DFT results

[r2SCAN] intermetallic V₄CrMn₃ (P4/mmm, tetragonal), (110) surface plane, 8.0 Å film: average DOS within approximately ±0.2 eV of the Fermi level = 0.896 states/eV per atom
[r2SCAN+SOC] Ta2Ge (Pnma), (100) surface, 10.2 Å film: average DOS within approximately ±0.2 eV of the Fermi level = 0.533 states/eV per atom
[r2SCAN] iridium nickel oxide (IrNiO₄), thin (010)-oriented layer, about 12 Å thick ({110} on the underlying tetragonal axes), with S for the outermost O: average DOS within approximately ±0.2 eV of the Fermi level = 0.454 states/eV per atom, spin polarisation near the Fermi level = 39.96 %, largest local spin magnetic moment μ_spin = 1.422 μ_B
[PBEsol] YPo (Fm-3m), (001) surface, 6.2 Å film: average DOS within approximately ±0.2 eV of the Fermi level = 0.655 states/eV per atom
[rev-vdW-DF2] copper(II) bromide (C2/m, monoclinic): average DOS within approximately ±0.2 eV of the Fermi level = 0.665 states/eV per atom, ⟨v_F⟩ = 3.536 10⁵ m/s
[r2SCAN+D3(BJ)] niobium tungsten molybdenum sulfide (NbW₂Mo₂S₁₀) (Cm, monoclinic), 2D slab, 1 layer: average DOS within approximately ±0.2 eV of the Fermi level = 0.245 states/eV per atom
[HSE06] intermetallic Mn₃Sn, thin (101̄0)-oriented layer, about 9 Å thick: average DOS within approximately ±0.2 eV of the Fermi level = 0.449 states/eV per atom, spin polarisation near the Fermi level = -29.67 %, largest local spin magnetic moment μ_spin = 3.860 μ_B
[r2SCAN+SOC] Sc4Au3Ge (R-3m), (10-10) surface, 4.1 Å film: average DOS within approximately ±0.2 eV of the Fermi level = 0.792 states/eV per atom
[PBEsol] intermetallic RhAu₄, thin (101)-oriented layer, about 10 Å thick ({531} on the underlying cubic axes), with Pt for the outermost Au (remark: doubtful): average DOS within approximately ±0.2 eV of the Fermi level = 1.067 states/eV per atom
[r2SCAN] magnesium zirconium antimonide (MgZrSb), thin (100)-oriented layer, about 11 Å thick (on the ordered crystal's own axes), with Cd for the outermost Mg: average DOS within approximately ±0.2 eV of the Fermi level = 0.392 states/eV per atom
[v2-sregTM] MgYPdAg (F-43m): average DOS within approximately ±0.2 eV of the Fermi level = 0.660 states/eV per atom, ⟨v_F⟩ = 5.828 10⁵ m/s
[r2SCAN] Ca4PtAu (P4/mmm), (101) surface, 16.2 Å film: average DOS within approximately ±0.2 eV of the Fermi level = 0.388 states/eV per atom
[LDA] intermetallic Zr₂Al₃ (Fdd2, orthorhombic), (100) surface plane, 4.8 Å film: average DOS within approximately ±0.2 eV of the Fermi level = 0.963 states/eV per atom
[PBEsol] intermetallic TiMo₃, thin (010)-oriented layer, about 9 Å thick ({110} on the underlying cubic axes), with Nb for the outermost Ti: average DOS within approximately ±0.2 eV of the Fermi level = 0.826 states/eV per atom
[r2SCAN+SOC] intermetallic LuAg₄ (I4/m, tetragonal), (100) surface plane, 9.9 Å film: average DOS within approximately ±0.2 eV of the Fermi level = 0.443 states/eV per atom
[vdW-DF-cx] Ni3Cu (P4/mmm), (110) surface, 7.0 Å film: average DOS within approximately ±0.2 eV of the Fermi level = 1.632 states/eV per atom, spin polarisation near the Fermi level = -72.42 %, largest local spin magnetic moment μ_spin = 0.683 μ_B
[PBEsol] intermetallic YZn₂Sn₂ (Cmcm, orthorhombic), (001) surface plane, 8.6 Å film: average DOS within approximately ±0.2 eV of the Fermi level = 0.590 states/eV per atom
[r2SCAN] gold antimonide (Au₈Sb), thin (110)-oriented layer, about 13 Å thick, with Ag for the outermost Au: average DOS within approximately ±0.2 eV of the Fermi level = 0.330 states/eV per atom
[r2SCAN+rVV10] lanthanum copper silicide (La₂Cu₃Si) (P6₃/mmc, hexagonal), (101̄0) surface plane, 9.5 Å film: average DOS within approximately ±0.2 eV of the Fermi level = 0.567 states/eV per atom
[HSE06] Sc2ZrAl6 (P6/mmm), (10-10) surface, 19.9 Å film: average DOS within approximately ±0.2 eV of the Fermi level = 0.348 states/eV per atom
[optB86b-vdW+SOC] barium manganese iridium arsenide (BaMnIrAs₂) (I4̄m2, tetragonal) (remark: not the ground state): average DOS within approximately ±0.2 eV of the Fermi level = 0.600 states/eV per atom, largest local spin magnetic moment μ_spin = 2.737 μ_B, maximum absolute site-resolved orbital moment m_orb = 0.078 μ_B
[PBEsol] RhAl8 (I4/mmm), (100) surface, 8.4 Å film: average DOS within approximately ±0.2 eV of the Fermi level = 0.393 states/eV per atom
[rVV10] NbPdTe2 (P21/c), sheet, 2 layers: average DOS within approximately ±0.2 eV of the Fermi level = 0.526 states/eV per atom
[r2SCAN] TiTaCN (R3m), (11-20) surface, 9.2 Å film (remark: doubtful): average DOS within approximately ±0.2 eV of the Fermi level = 0.289 states/eV per atom